DFT results

r2SCAN+rVV10 gives Au/Ta(110) (single adatom, 3% biaxial tensile strain) (remark: the program warned about an electronic state) a shortest interatomic distance to Ta at the equilibrium adsorption site (lowest in energy) of 2.68 angstrom, a perpendicular height over the clean surface's highest atom, in the most favorable site of 1.97 angstrom, a Bader partial charge at the energetically preferred site of -0.77 e and a magnitude of the adatom's Hirshfeld magnetic moment (spin only) at the lowest-energy site of 0.00 Bohr magnetons.